Q: What does ωB97X-D3(BJ) give for gaseous SbH2(OtBu)⁻ (doublet, anion of: (tert-butoxo)dihydridoantimony)?
A: The Sb Hirshfeld charge is -0.14 e, the minimum Hirshfeld atomic charge among terminal H atoms on the central Sb is -0.18 e, the highest Hirshfeld charge on a terminal H atom bonded to the central Sb is -0.10 e, the OtBu Hirshfeld charge is -0.58 e, the spin population (Hirshfeld) of the antimony atom is 0.72 and the minimum Hirshfeld N$_α$ − N$_β$ for one terminal H on the central Sb is 0.01.